Simulation summary

r²SCAN0 run on orthorhombic In₂TlAl₂Sb₅ (Imm2, No. 44), at 1.5 GPa finished: theoretical direct band gap = 1.433 eV